DFT results

SiGeCOS in Cc / GGA-PBE / excess enthalpy over a mechanical mixture of Cc Ge2COS and Cc Si2COS: 10.84 meV per atom